Simulation summary

compound, system, method, Hirshfeld spin density on each carbonyl ligand, Hirshfeld spin population on coordinated NO
gaseous CrCp(CO)2(NO)⁺, "doublet, cation of: dicarbonyl(cyclopentadienyl)(nitrosyl)chromium", ωB97X-D3(BJ), 0.06, -0.76